Calculated properties

We ran r2SCAN on BaAlZn2 [Fm-3m] (remark: doubtful) and found that its DOS near EF (about ±0.2 eV) is 0.333 states/eV per atom.
When tetragonal Ti3RuCN3 [P4mm] (with the lattice vectors of Ti3NbCN3) is calculated with vdW-DF2, the DOS near EF (about ±0.2 eV) is 0.458 states/eV per atom.